First-principles data

With HSE06, we obtain for NaAg2NpCl8 (space group P-1) a calculated direct gap E_g^dir of 0.69 eV.
With r2SCAN, we obtain for Mg9In2Sn (space group P4/mmm) an average net Bader charge per Mg atom of 1.15 e, an average net Bader charge per In atom of -3.49 e and an average net Bader charge per Sn atom of -3.41 e.
With r2SCAN, we obtain for Zr2TiPt9 (space group P4/mmm) a Bader volume averaged over Zr sites of 11.4 Å3, a Bader volume averaged over Ti sites of 9.0 Å3 and a Bader volume averaged over Pt sites of 17.6 Å3.
With r2SCAN+rVV10, we obtain for C15H14N2O2S (space group P-1) an energy separation between the two highest valence bands of 0.01 eV.
Calculations on IrAsP (space group P21) with r2SCAN yield a Bader volume averaged over Ir sites of 17.3 Å3, a Bader volume averaged over As sites of 16.7 Å3 and a Bader volume averaged over P sites of 15.3 Å3.
Calculations on ErCuAs2 (space group P4/nmm) with r2SCAN yield a reflectivity (450 nm) of 38 %, a reflectivity (550 nm) of 44 %, a reflectivity (633 nm) of 49 % and a reflectivity (650 nm) of 49 %.
Calculations on BaRhGa3 (space group Imma) with r2SCAN yield a heat of formation of -0.62 eV per atom.
Calculations on Mn3Cr(PO4)6 (space group R3) with r2SCAN+U yield a Bader volume averaged over Mn sites of 6.5 Å3, a Bader volume averaged over Cr sites of 6.0 Å3, a Bader volume averaged over P sites of 2.8 Å3 and a Bader volume averaged over O sites of 14.6 Å3.
With r2SCAN, we obtain for tetragonal Nb3Si an ε_2 at 3 eV excluding the intraband (Drude) term of 18 and an ε_2 at 5 eV excluding the intraband (Drude) term of 11.
Calculations on Sr2AuGe (space group P21/m) with r2SCAN yield a stiffness matrix element C11 of 65.2 GPa, a stiffness matrix element C12 of 27.7 GPa, a stiffness matrix element C13 of 26.7 GPa, a stiffness matrix element C22 of 81.5 GPa, a stiffness matrix element C23 of 26.6 GPa and a stiffness matrix element C33 of 63.8 GPa.
With r2SCAN, we obtain for TaRh2Zn (space group I4/mmm) a density of states at the Fermi level of 0.28 per eV per atom.
Calculations on La6PdGa2 (space group P-62m) with r2SCAN yield a plasma energy of 1.76 eV, a root-mean-square Fermi velocity of 2.46 ×10⁵ m/s, a product of electrical resistivity ρ and carrier mean free path λ of 43.0 ×10⁻¹⁶ Ω m², a minimum plasma energy ħω_p of 1.71 eV, a maximum plasma frequency of 1.79 eV and a ρ_0λ along the best axis of 40.8 ×10⁻¹⁶ Ω m².
With r2SCAN, we obtain for ScNiRuIn (space group F-43m) a nearest-neighbour Ni–In distance of 2.73 Å, a nearest-neighbour Sc–Ni distance of 2.73 Å and a nearest-neighbour Sc–Ru distance of 2.73 Å.
Calculations on ZrCoIn (space group P-62m) with r2SCAN yield a Zr 4d PDOS at E_F (states/eV/Zr atom) of 0.72, a Co 3d PDOS at E_F (states/eV/Co atom) of 0.72, an In 5s PDOS at E_F (states/eV/In atom) of 0.016 and an In 5p PDOS at E_F (states/eV/In atom) of 0.39.
With r2SCAN, we obtain for Ba3(PO4)2 (space group P21/c) an n-type DOS effective mass of 0.59 m_e, a conduction-band effective DOS at 300 K of 1.1e+19 per cm³, a ΔE to next CB of 0.73 eV, a valence-band hole effective mass of 8.2 m_e, a hole DOS effective mass of 7.4 m_e and a VB effective density of states at 300 K of 5.1e+20 per cm³.
Calculations on Y2IrGa6 (space group C2/m) with r2SCAN yield an occupation n_4d per Y atom of 2.2, a centre of gravity of the occupied Y 4d states with respect to the Fermi energy of -2.64 eV, an occupation n_5d per Ir atom of 8.0, a centre of gravity of the occupied Ir 5d states with respect to the Fermi energy of -3.01 eV, an occupation n_4s per Ga atom of 1.0 and a centre of gravity of the occupied Ga 4s states with respect to the Fermi energy of -6.69 eV.